Q: What does r²SCAN+rVV10 give for a B atom (bonded to 4 H and B; 2.5 Å above the adsorbate-free surface's top heavy atom) of intact adsorbed B2H6 on fluorinated (001)-oriented m-HfO₂ slab with 7.6 bridge-bonded F atoms per nm² (surface concentration Γ = 0.95 nm⁻²) (remark: one of several forms of this termination; the surface is metastable, as it has a lower form; at best metastable, as a reacted form is lower)?
A: The minimum B–H bond length is 1.19 Å, the largest bond length d(B–H) is 1.32 Å and the boron–boron bond length is 1.73 Å.